Q: What does HSE give for orthorhombic Cs2PoF6 (Cmcm)?
A: The net magnetic moment μ is 0.00 μ_B/atom.

Q: What does r²SCAN give for tetragonal yttrium magnesium hydride (Y7Mg3H8) (P4/mmm)?
A: The net magnetic moment μ is 0.02 μ_B/atom.

Q: What does r²SCAN give for monoclinic sodium cobalt nitride (NaCoN) (P21/c)?
A: The net magnetic moment μ is 0.00 μ_B/atom.

Q: What does GGA-PBE give for LiMgCuSi (F-43m)?
A: The net magnetic moment μ is 0.00 μ_B/atom.

Q: What does r2SCAN+rVV10 give for orthorhombic Ba3AsN (Pnma)?
A: The net magnetic moment μ is 0.00 μ_B/atom.

Task: estimate the r²SCAN result for monoclinic vanadium manganese hydride (VMn2H2) (C2/m).
Answer: net magnetic moment μ 0.00 μ_B/atom

Q: What does r2SCAN+rVV10 give for rhombohedral vanadium diiodide (R-3m)?
A: The net magnetic moment μ is 0.00 μ_B/atom.

Task: estimate the r²SCAN result for orthorhombic Tm3SiN (Imma) (remark: 4f moments left out).
Answer: net magnetic moment μ 0.00 μ_B/atom

Q: What does GGA-PBE give for tetragonal cesium magnesium mercury telluride (Cs2MgHg2Te4) (I-42d)?
A: The net magnetic moment μ is 0.00 μ_B/atom.

Task: estimate the r²SCAN result for tetragonal cesium lithium cadmium selenide (CsLiCdSe2) (I-4m2).
Answer: net magnetic moment μ 0.00 μ_B/atom

Q: What does r²SCAN give for tetragonal Zr-Ti-Ga compound ZrTiGa (I4/mmm)?
A: The net magnetic moment μ is 0.36 μ_B/atom.

Task: estimate the r2SCAN+U result for orthorhombic manganese dioxide (Pbca).
Answer: net magnetic moment μ 0.00 μ_B/atom

Q: What does r²SCAN give for tetragonal Li-Fe-Pd compound Li9Fe2Pd9 (P4mm) (remark: the magnetic order is undecided)?
A: The net magnetic moment μ is 0.34 μ_B/atom.

Q: What does GGA-PBE give for tetragonal RbBa2CrTe4Br (I4/mcm)?
A: The net magnetic moment μ is 0.22 μ_B/atom.

Task: estimate the r2SCAN+U result for orthorhombic potassium metavanadate (Cmcm).
Answer: net magnetic moment μ 0.00 μ_B/atom

Q: What does r2SCAN+U give for monoclinic LiSrLaFeO6 (Cm)?
A: The net magnetic moment μ is 0.20 μ_B/atom.